Simulation summary

formula & case & theory & remark & mean initial-state O 1s binding-energy shift (relative to the same atoms without the defect) [eV] \\
\hline
a-InGaZnO4 (low density, 5.24 g/cc) & 8 O atoms (those within 4 Å of the defect) at an O vacancy (charge 0; the missing O was bonded to 2 Ga and 1 Zn; nearest metals Ga at 1.7 Å, Ga at 1.8 Å, Zn at 1.9 Å, Zn at 2.9 Å and Zn at 3.6 Å) & r²SCAN & not checked against measurements; a learned potential made the glass & 0.05 \\